According to r²SCAN, DyGa3 [R-3m, rhombohedral] has a K0 of 78 GPa.

At the r²SCAN level, ScWO4 [P-1] shows a K0 of 193 GPa.

At the r²SCAN level, ScCoC2 [P4/nmm] shows a K0 of 216 GPa.

According to r²SCAN, ZrRh [Cmcm, orthorhombic] has a K0 of 173 GPa.

At the r2SCAN+U+rVV10 level, Mn3WO6 [R3, rhombohedral] shows a K0 of 151 GPa.

At the r2SCAN+rVV10 level, Al2Si4O10(O2) [P-1, triclinic] shows a K0 of 56 GPa.

At the r²SCAN level, La4Re6O19 [I23, cubic] shows a K0 of 134 GPa.

According to r2SCAN+rVV10, GaSiSe3 [R-3, rhombohedral] has a K0 of 37 GPa.

At the r²SCAN level, Ba2Zn3Si [Fmmm, orthorhombic] shows a K0 of 38 GPa.

According to r²SCAN, WCr2 [Fd-3m, cubic] has a K0 of 296 GPa.

According to r²SCAN, LiLa2TaO6 [P21/c, monoclinic] has a K0 of 103 GPa.

According to r²SCAN, orthorhombic Sr2Si [Pnma] has a K0 of 31 GPa.

According to r2SCAN+rVV10, ScPS4 [P-1, triclinic] has a K0 of 24 GPa.

At the r²SCAN level, MnAlSiO5 [Pnnm] shows a K0 of 135 GPa.

According to r2SCAN+rVV10, Y2AlTe [Cmcm, orthorhombic] has a K0 of 67 GPa.

According to r2SCAN+rVV10, NaSi2N3 [Cmc21, orthorhombic] has a K0 of 202 GPa.